Calculated properties

Q: What does PET-OMAD-S (machine-learned potential) give for hexagonal Ti₁₂AlSi₅C₆ [No. 189] (remark: without LO-TO splitting)?
A: The highest-frequency Γ mode without LO–TO splitting is 675 cm-1.

Q: What does SevenNet-l3i5 (machine-learned potential) give for hexagonal Zr₆IrSe₂ [No. 189] (remark: without LO-TO splitting)?
A: The highest-frequency Γ mode without LO–TO splitting is 239 cm-1.

Q: What does B3LYP give for rhombohedral BaOsF₆ [No. 166]?
A: The total magnetic moment per atom is 0.25 Bohr magnetons per atom.

Task: estimate the MACE-MPA-0 (machine-learned potential) result for CoNi3Pd2 [P3m1].
Answer: stiffness matrix element C44 63.05 GPa, Voigt-Reuss-Hill Poisson ratio ν_VRH 0.326, longitudinal sound speed in the polycrystalline material 5.363 km/s, transverse sound velocity vt of the polycrystalline aggregate 2.725 km/s and θD from elastic constants 390.1 K